CsNdMnS3 [Cmcm], (010) surface by r2SCAN+rVV10 -> surface energy 0.38 J/m^2